DFT results

Task: estimate the HSE06 result for Si on Al's site near the interface of amorphous Al2O3 on amorphous SiO2 (1.7 Å into the amorphous Al2O3 from interface 2, at a site bonded to 4 O) (remark: one site in one model; this method missed its lab check).
Answer: isotropic Al-27 hyperfine coupling constant of the atom with the largest spin density, charge state 0 492.5 MHz